Simulation summary

Within DFT-HSE06, a Si dangling bond (backed by three Si) with added CH3 near the interface of SiO2 on Si0.75Ge0.25(001) strained to Si (0.8 Å into the Si0.75Ge0.25 from interface 2) (remark: one site in one model; the site was built around H, so may be tight; a lower structure may be missing; its depth differs with its charge; not checked against measurements) is found to have a CH3 binding energy (positive = bound) vs. the free radical, charge state 0 before and after of 2.34 eV, a binding energy (bound if positive) w.r.t. the free CH3 radical, p-type limit with EF at the VBM of Si0.75Ge0.25 of 2.34 eV, a CH3 binding energy vs. the free radical, positive when bound, EF at Si0.75Ge0.25 mid-gap of 2.34 eV and a ΔEb (positive if bound) relative to a free CH3 radical for EF = E_CBM(Si0.75Ge0.25) of 2.11 eV.